Calculated properties

Task: estimate the r²SCAN result for a neutral missing nickel atom (v_Ni) (next to 12 Ni) in cubic Ni7Pd (space group Fm-3m) (32-atom host supercell).
Answer: density of states within about 0.4 eV of the Fermi level 1.126 states/eV per atom, spin polarisation near the Fermi level -73.34 %, net spin moment of the cell 22.4 μB and largest spin moment on one atom 0.906 μB